DFT results

r2SCAN predicts that an In atom (with a share of the trapped electrons; neighbours O at 2.14, 2.19, 2.25 and 2.64 Å; nearest metal Zn at 2.62 Å; 3.21 Å from the defect) at interstitial H (charge -1; as a hydroxyl; nearest metals In at 2.6 Å, In at 2.8 Å, In at 2.9 Å, Ga at 3.0 Å and In at 3.1 Å) in amorphous multicomponent oxide with In, Ga and Zn cations in a mole ratio of 2:2:1 (remark: not checked against measurements; a learned potential made the glass; the structure isn't a minimum in HSE06; metals trap two of the electrons, and in HSE06 such forms are almost never as stable as charge +1; includes a lasting rearrangement of the glass; without the cell's charged background, about 0.2 eV higher per unit of positive charge; with the core hole its sign may differ) has an initial-state contribution to the In 1s binding energy shift from the average over In atoms in the defect-free film of 0.25 eV and an initial-state In 1s core-level shift (CLS) from the same atom's binding energy in the pristine structure of 0.22 eV. r2SCAN+rVV10 gives the band of the antisymmetric deformation of CH3 bonded to C (2 modes per cell) at the reacting site after the step N-H* + Si(nPr)Cl3 → N-Si(nPr)Cl2* + HCl on β-Si3N4(0001) with 6.0 NH2/nm² and 6.0 NH/nm² (1.5 nm² surface cell) (remark: not checked against measurements; the product may have lower forms) an infrared intensity I⊥ (per cell, field perpendicular to the surface plane) of 4.8 km/mol. RPBE + Boltzmann transport predicts that MnP-type NiSi (Pnma) (remark: the same calculation in r2SCAN missed its lab check) has an electron-phonon resistivity at 673 K along [100] of 23.6 micro-ohm cm, a ρph along the b axis at 673 K of 26.2 micro-ohm cm, a ρc(673 K), phonon-limited of 26.4 micro-ohm cm and a phonon-limited electrical resistivity at 673 K, averaged over directions of 25.3 micro-ohm cm. DD-PBE0 on HSE06 geometries predicts that a defect pair of H in an interstitial position and H in an interstitial position in monoclinic zirconium dioxide (charge +1, spin 1/2, about C1 symmetry, nucleus: Zr with 7 O at 2.13 to 2.25 Å and 1 H at 2.39 Å, with the most spin) (remark: hardly checked against measurements for such a metal; this charge is never the stable one; much of the isotropic part may be the PAW potential's error; the isotropic part is numerically unsure by about 3 MHz; the orbital term is left out, and may be large; the isotropic part lacks core polarization) has a ⁹¹Zr isotropic hyperfine coupling constant of 61.6 MHz. r2SCAN predicts that B2 RuGa (Pm-3m) (remark: not checked against measurements) has a product of bulk resistivity and electron mean free path, ρ₀λ, for constant mean free path of 5.83 ×10⁻¹⁶ Ω m². ωB97X-D3(BJ) predicts that gaseous AuBr3⁺ (doublet, rearranged, cation of: gold tribromide) has a zero-point energy correction of 0.058 eV. r2SCAN gives a Ga atom (bonded to 5 O; to 4 O without the defect; 3.96 Å from the defect) at an O vacancy (charge +2; the missing O was bonded to 3 In; nearest metals In at 2.2 Å, In at 2.3 Å, In at 2.4 Å, Zn at 2.8 Å and Ga at 3.4 Å) in a-InGaZnO4 cooled at a rate of 3 × 10¹² K/s (remark: such values missed their lab check; a learned potential made the glass; includes a lasting rearrangement of the glass) a nuclear quadrupole coupling constant C_Q of ⁷¹Ga of -10.0 MHz and a quadrupole asymmetry parameter η of 0.74. a collision-limit estimate on ωB97M-V//PBE0-D3(BJ) predicts that the gas-phase reaction Ru(EtCp)(dmpd) → Ru(dmpd) + EtCp (dmpd: 2,4-dimethylpentadienyl) (remark: not checked against measurements; unsure, as CCSD(T) disagrees) has an upper limit of log10 k∞ (k∞ in s⁻¹) at 200 °C of -36.2, an upper limit of log10 k∞ (k∞ in s⁻¹) at 300 °C of -26.0 and an upper limit of log10 k∞ (k∞ in s⁻¹) at 400 °C of -18.9. ωB97M(2)//PBE0-D3(BJ) gives the gas-phase reaction Mg(acac)2(NH2Me) → Mg(acac)2 + MeNH2 (acac: acetylacetonato) (remark: not checked against measurements) a bond dissociation enthalpy, ΔH_298 of 62.9 kJ/mol. PBE0-D3(BJ) predicts that the gas-phase reaction AlH3(SMe2) → AlH3 + Me2S (remark: this method missed its lab check) has a bond dissociation enthalpy, ΔH_298 of 97.1 kJ/mol and an entropy of reaction, ΔS_rxn (T = 298 K, P = 1 bar) of 133 J/(mol K). r2SCAN gives silicon (Fd-3m) (strained along the (111) plane normal, no lateral cell relaxation) an in-plane normal stress in the [1-10] direction at the highest stress (tensile positive, compressive negative) of 2.93 GPa, a normal stress σ acting in the plane at 90° to [1-10], at the highest point of the stress-strain curve (σ > 0 in tension) of 2.93 GPa, a shortest Si–Si bond length at peak stress among bonds present in the unstrained crystal of 2.41 Å and a length of the longest original Si–Si bond at the stress maximum of 2.78 Å. r2SCAN predicts that an O atom (bonded to 4 In; 2.96 Å from the defect) at interstitial H (charge -1; as a hydroxyl; nearest metals Ga at 2.4 Å, In at 2.6 Å, Ga at 2.9 Å, Ga at 3.0 Å and Ga at 3.1 Å) in amorphous In-Ga oxide (In:Ga = 1:1) (remark: not checked against measurements; a learned potential made the glass; metals trap two of the electrons, and in HSE06 such forms are almost never as stable as charge +1; includes a lasting rearrangement of the glass; without the cell's charged background, about 0.2 eV higher per unit of positive charge; with the core hole its sign may differ) has an initial-state contribution to the O 1s binding energy shift from the average over O atoms in the defect-free film of -0.23 eV and an initial-state O 1s core-level shift (CLS) from the same atom's binding energy in the pristine structure of 0.04 eV.